| Crystal | Symmetry | System | Method | Remark | Result |
|---|---|---|---|---|---|
| Al(N(CH3)2)(CH3O)(ad) dissociation to Al(N(CH3)2)(ad) + CH3O(ad) over Al3Ta(110) with Al termination | - | - | optB88-vdW//rev-vdW-DF2 | this method puts whole depositions too far uphill | ΔE of reaction with adsorbates at infinite separation 0.52 eV |
| amorphous HfO2 with 6.7 OH per nm² | - | reaction O-H* + HfCl4 → O-HfCl3* + HCl, 1.19 nm² cell, gas at 10 Pa | transition-state theory on r²SCAN+rVV10 | this method missed its lab check on sticking probabilities; one patch of a glass that a learned potential made | log10 of the net rate per site in s⁻¹ at 150 °C, ignoring competing reactions -0.6; log10 of the net rate per site in s⁻¹ at 250 °C, ignoring competing reactions 1.9; log10 of the net rate per site in s⁻¹ at 350 °C, ignoring competing reactions 3.5; log10 of the net rate per site in s⁻¹ at 450 °C, ignoring competing reactions 4.0 |
| rutile GeO2 | P42/mnm | Ga on Ge's site, in its lowest form at each charge | hybrid DFT (HSE06) | not checked against measurements | lowest eigenvalue of the elastic dipole tensor in charge state -1, with the Fermi level at the VBM (positive for lattice expansion) 2.0 eV; intermediate principal double-force moment of the defect (elastic dipole, positive = expansive), charge -1, Fermi level at the top of the valence band 6.2 eV; largest elastic dipole eigenvalue at charge -1, Fermi energy at the valence-band maximum (positive if the lattice expands) 7.4 eV |
| monoclinic (P21/c) HfO2 with Gd on 3.12% of the cation sites, Sc on 3.12% of the cation sites and compensating vacancies on 1.56% of the O sites | - | stress-free, one quasi-random Hf30GdScO63 cell | r²SCAN+rVV10 | - | effective coordination number (ECN) of Gd 6.7; average bond length lav of Gd 2.275 Å; effective coordination number (ECN) of Hf 6.7; average bond length lav of Hf 2.125 Å; effective coordination number (ECN) of Sc 5.9; average bond length lav of Sc 2.110 Å |
| O_i in a-In-Ga-Zn-O (In:Ga:Zn = 4:1:1) | - | site hosting a peroxo group at defect charge 0, one O having In neighbors at 2.16 and 2.18 Å, its partner Zn at 2.07 Å and In at 2.32 and 2.40 Å | DFT (r2SCAN) | a learned potential made the glass; not checked against measurements, and a related check on crystals missed; the RPA puts such levels lower in energy; one site in one model | (0/−2) transition level below the conduction band 0.79 eV |
| clean TiN(100) surface | - | reaction [C2H5O]* + Ru(PhEt)(Et-chd) → [C2H5O]Ru(PhEt)* + Et-chd (Ru(PhEt)(Et-chd) = (1-ethyl-1,4-cyclohexadiene)(ethylbenzene)ruthenium) at a full inhibitor layer of ethanol (bound by EtOH → C2H5O* + ½ H2; 6.7 per nm²), less one molecule per cell,, A = 1.78 nm², P = 10 Pa | transition-state theory on optB88-vdW//r²SCAN+rVV10 | not checked against measurements; from a constrained structure, not a true saddle; with estimated vibrations | log10 of the reaction probability at 250 °C -36.1 |
| amorphous In-Zn oxide (In:Zn = 1:3) | - | Zn atom (neighbours O at 1.99, 1.99 and 1.99 Å; H at 1.62 Å; nearest metal Zn at 2.91 Å; 1.62 Å from the defect) at interstitial H (charge -1; as H on metal; nearest metals Zn at 1.6 Å, Zn at 1.8 Å, In at 2.2 Å, Zn at 2.6 Å and Zn at 3.4 Å) | DFT (r2SCAN) | such values missed their lab check; a learned potential made the glass; usually not the lowest form at this charge; includes a lasting rearrangement of the glass | C_Q (e²qQ/h) of ⁶⁷Zn 10.3 MHz; η (EFG) 0.63 |
| a-SiO2 (4.1 OH/nm²) | - | bis(ethylcyclopentadienyl)ruthenium adsorbed on a full inhibitor layer of CF3COOH (bound by CF3COOH + OH* → C2O2F3* + H2O; 3.4 per nm²), slab cell with a surface area of 1.45 nm² | transition-state theory on HSE06-D3(BJ)//r²SCAN+rVV10 | not checked against measurements; crowded by its periodic images; one patch of a glass that a learned potential made; the slab has a lower form; with estimated vibrations | kB T² d ln k_des/dT for molecular desorption at 250 °C 0.57 eV; log10 of the rate coefficient for molecular desorption in s⁻¹ at 150 °C 11.5; log10 of the rate coefficient for molecular desorption in s⁻¹ at 250 °C 12.8 |
| otherwise clean silicon (001)-(2×1) surface whose top atomic layer is germanium | - | reaction SiCl2* → SiCl* + Cl* (decomposition of an adsorbed fragment; the group's Cl moves to a surface Ge atom that is two bonds from its site) bridging the two atoms of one dimer (Ge and Ge), lateral cell area of 2.36 nm² | r²SCAN+rVV10 | not checked against measurements | energy of reaction 0.44 eV |
| Pt-substitutional Ir in freestanding ML 1T-PtS2 | - | - | hybrid DFT (HSE06) | a hybrid suits the metal reservoir poorly; not checked against measurements | formation energy when neutral (from fcc Ir and fcc Pt) 0.74 eV |
| an isolated pair of neutral Ar and Bi atoms | - | lowest electronic state found, relative to the separate atoms | scalar-relativistic MP2 | not checked against measurements; lacks spin-orbit coupling, which matters here | interaction energy at a separation of 1.6 Å 21.81 eV; interaction energy at a separation of 1.8 Å 10.97 eV; interaction energy at a separation of 2 Å 5.830 eV; interaction energy at a separation of 2.2 Å 3.418 eV; interaction energy at a separation of 2.4 Å 2.320 eV; interaction energy at a separation of 2.6 Å 1.292 eV |
| atomic H adsorbed on Si-terminated CoSi2(111) precovered with 4.0 (Cp) per nm² | - | lateral cell area: 1.49 nm² | rev-vdW-DF2 | this method missed its lab check on clean surfaces; the clean surface's cell may differ in width | adsorption energy relative to that on the clean surface (positive = destabilized) -0.10 eV |
| gas-phase dissociation GaMe(OSiH3) → GaMe + SiH3O | - | - | r²SCAN-D4//ωB97X-D3(BJ) | not checked against measurements | bond strength (BDE, 0 K) 3.21 eV |
| junction of (110)-oriented bcc Ta with (111)-oriented fcc Ir | - | bottom-to-top order, 5:6 surface-cell match, maximum strain 0.6%, 19° twist between close-packed rows of successive crystals | LAK + Landauer transport | the same calculation in r2SCAN missed its lab check; an idealized interface | Sharvin-corrected specific resistance 0.846 fΩ m²; 1 − T̄ for electrons incident from the lower Ta (T̄ = mean transmission probability) 56.6 %; mean reflection coefficient for electrons arriving from the top Ir layer 62.2 %; ballistic Landauer conductance per unit area 0.7024 ×10¹⁵ S/m² |
| decomposition of adsorbed Al(CH3)ClI to adsorbed AlClI and adsorbed CH3 on Al/Sc-terminated Al3Sc(111) | - | - | RPBE//rev-vdW-DF2 | this method puts whole depositions too far uphill | ΔE of reaction with adsorbates at infinite separation 0.43 eV |
| bare Rh(111) | - | Ru atom (bonded to 4 O, and to Rh of the surface) of intact adsorbed RuO4, coverage 1.01 per nm² | RPBE ΔSCF on r²SCAN+rVV10 geometries | not checked against measurements; partly dissociated, with a bond stretched by over 18%; at best metastable, as a reacted form is lower; less sure for a transition metal in a compound | ruthenium 3d5/2 core-electron binding energy shift (ΔCEBE) from Ru bonded to 4 O in gaseous RuO4, after addition of the work function of the surface without adsorbate -8.32 eV |